{"formula": "MgSe2", "sg": "C2/c, #15", "xc": "PET-OMAD-S (machine-learned potential)", "shear modulus (Hill average) [GPa]": 17.48, "Young's modulus (Hill average) [GPa]": 46.36, "Poisson's ratio (Hill average)": 0.326, "longitudinal speed of sound in a polycrystal [km/s]": 4.010, "transverse speed of sound in a polycrystal [km/s]": 2.038, "elastic Debye temperature [K]": 235.9}
{"formula": "FeCo2Ga", "sg": "P4/mmm, #123", "xc": "PET-OMat-S (machine-learned potential)", "shear modulus (Hill average) [GPa]": 81.82, "Young's modulus (Hill average) [GPa]": 212.9, "elastic constant C11 [GPa]": 311.6, "elastic constant C12 [GPa]": 76.99, "elastic constant C13 [GPa]": 148.8, "elastic constant C33 [GPa]": 232.1}
{"formula": "KIrO2", "sg": "P-3m1, #164", "xc": "SevenNet-0 (machine-learned potential)", "shear modulus (Hill average) [GPa]": 24.98, "Young's modulus (Hill average) [GPa]": 68.40, "elastic constant C11 [GPa]": 169.4, "elastic constant C12 [GPa]": 86.48, "elastic constant C13 [GPa]": 36.63, "elastic constant C33 [GPa]": 140.8}
{"formula": "In4AlP2Sb3", "sg": "Imm2, #44", "case": "at the lattice parameters of In4AlAs2Sb3", "xc": "PET-MAD-S 1.6 (machine-learned potential)", "shear modulus (Hill average) [GPa]": 25.62, "Young's modulus (Hill average) [GPa]": 64.47, "Poisson's ratio (Hill average)": 0.258, "longitudinal speed of sound in a polycrystal [km/s]": 4.009, "transverse speed of sound in a polycrystal [km/s]": 2.289, "elastic Debye temperature [K]": 241.0}